We ran DFT-r2SCAN on Ti6RhPt5 [C2/m] and found that its Fermi-level DOS projected onto Ti 3d orbitals (per eV per Ti atom) is 0.86, its Fermi-level DOS projected onto Rh 4d orbitals (per eV per Rh atom) is 0.31 and its Fermi-level DOS projected onto Pt 5d orbitals (per eV per Pt atom) is 0.19.
When Cs2Mn3Se4 [Ibam] is calculated with r²SCAN+rVV10, the total magnetic moment per atom is 0.0 μB/atom.
We ran DFT-r2SCAN on SrAg3Sn [Cm] and found that its per-atom electron population of the occupied Ag(4d) states is 9.9, its centroid of the occupied Ag 4d PDOS (EF = 0) is -4.96 eV, its per-atom electron population of the occupied Sn(5s) states is 1.6, its centroid of the occupied Sn 5s PDOS (EF = 0) is -7.51 eV, its per-atom electron population of the occupied Sn(5p) states is 3.6 and its centroid of the occupied Sn 5p PDOS (EF = 0) is -2.38 eV.
We ran DFT-r2SCAN on Ca2Pd [Pnma] and found that its bulk resistivity times mean free path along the axis where the product is largest is 26.7 ×10⁻¹⁶ Ω m².
We ran r²SCAN+rVV10 on C6H4BrNO2 [P21/c] and found that its average Bader volume per C atom is 8.9 Å3, its average Bader volume per H atom is 4.5 Å3, its average Bader volume per O atom is 17.0 Å3, its average Bader volume per N atom is 14.3 Å3 and its average Bader volume per Br atom is 33.2 Å3.
When ZrSn [Pnma] is calculated with DFT-r2SCAN, the formation energy per atom is -0.5 eV atom⁻¹.
When Zr4InGe7 [I-4m2] is calculated with DFT-r2SCAN, the Im ε_inter at ħω = 0.5 eV is 40, the Im ε_inter at ħω = 0.75 eV is 36, the Im ε_inter at ħω = 1 eV is 38, the Im ε_inter at ħω = 1.25 eV is 35, the Im ε_inter at ħω = 1.5 eV is 34 and the Im ε_inter at ħω = 2 eV is 27.
When La6BiP2Se3 [C2/m] is calculated with r²SCAN+rVV10, the B0 is 70 GPa.